a-InGaZnO₄ at a low density of 4.75 g/cm³, In atom (bonded to 5 O; 2.75 Å from the defect) at an O vacancy holding two H (charge +2; as one H on metal and a hydroxyl; the missing O was bonded to 1 Ga and 2 Zn; nearest metals Ga at 1.8 Å, Zn at 2.5 Å, Zn at 2.8 Å, In at 3.1 Å and Ga at 3.7 Å); LAK on r2SCAN geometries (remark: such values missed their lab check, which had only other elements; a learned potential made the glass); ¹¹⁵In C_Q 194 MHz